Al7BN8 [Cm], Ce on Al's site, an ordered alloy, on the 4b site with 4 N neighbours at a mean 1.90 Å by r²SCAN (remark: the spin is unsure) -> m_loc(Ce), q = 0, PAW-sphere projection 0.91 μB, m_loc(Ce), q = -1, PAW-sphere projection 1.12 μB, m_loc(Ce), q = -2, PAW-sphere projection 0.93 μB